{"formula": "C6H4KNO3", "sg": "P21/c", "xc": "r2SCAN+rVV10", "formation energy [eV per atom]": -0.35}
{"formula": "FeC₆N₂H₄Br₂", "sg": "Pmc2₁", "xc": "r2SCAN+rVV10", "formation energy [eV per atom]": -0.08}
{"formula": "UCo₃", "sg": "R3̄m", "xc": "DFT-r2SCAN", "formation energy [eV per atom]": -0.06}
{"formula": "Nb3Cr8Al", "sg": "R3m", "xc": "DFT-r2SCAN", "formation energy [eV per atom]": 0.11}